Computed values

| Compound | Symmetry | Case | Method | Cleavage energy [J/m^2] |
|---|---|---|---|---|
| MoSeTe | R3m | isolated sheet, 4 layers | DFT (LDA) | 0.33 |